Computed values

Within r²SCAN molecular dynamics, the recoil ejection of SiF2(OH) from the surface of non-crystalline SiO2 with free OH, rearranged, then with added HF at an areal density of 5.5 nm⁻² (kick along the outward normal to the group SiF2(OH) as a whole, which has 1 Si-O bond to the surface and whose Si lies 1.40 Å below the highest atom, 1.45 nm² cell at 0 K, one trajectory after a recoil of 14.24 eV) (remark: a learned potential made the glass) is found to have a largest displacement in the slab (as the SiF2(OH) comes clear) of 4.55 Å.